{"formula": "BaCaO6Zr2", "sg": "Imm2", "xc": "revPBE", "remark": "doubtful: it includes the strain energy of another functional's geometry", "E_f [eV per atom]": -3.09}
{"formula": "Al4GaInN6", "sg": "P3m1", "xc": "LDA", "remark": "doubtful: it includes the strain energy of another functional's geometry", "E_f [eV per atom]": -1.29}
{"formula": "FeSbSe4", "sg": "P-6m2", "xc": "rev-vdW-DF2", "E_f [eV per atom]": -0.04}
{"formula": "HfO6Pb2Zr", "sg": "I4mm", "xc": "MACE-MPA-0+D3(BJ) (machine-learned potential)", "E_f [eV per atom]": -2.71}
{"formula": "C3GeSi3Sn", "sg": "P3m1", "xc": "PBEsol+D3", "remark": "doubtful: it includes the strain energy of another functional's geometry", "E_f [eV per atom]": 0.32}
{"formula": "ClCu2N", "sg": "P3m1", "xc": "PBE", "remark": "doubtful: it includes the strain energy of another functional's geometry", "E_f [eV per atom]": 0.33}
{"formula": "Hf2TiSiO8", "sg": "I-4m2", "xc": "r²SCAN", "E_f [eV per atom]": -3.52}
{"formula": "Co2S2Tl", "sg": "I4/mmm", "xc": "PET-OMat-S (machine-learned potential)", "E_f [eV per atom]": -0.36}
{"formula": "Pb3GeSn2", "sg": "Imm2", "xc": "r²SCAN", "E_f [eV per atom]": 0.16}
{"formula": "O4WZn", "sg": "C2/c", "experimental value": "O4WZn (monoclinic, P2/c): formation enthalpy = -1230.9 kJ/mol, or -2.1262 eV/atom (298 K)", "xc": "rVV10", "E_f [eV per atom]": -2.07}
{"formula": "CoF5OV", "sg": "P3_1", "xc": "PBE+U", "E_f [eV per atom]": -2.60}
{"formula": "BaO6SrZr2", "sg": "Amm2", "xc": "PBEsol", "E_f [eV per atom]": -3.37}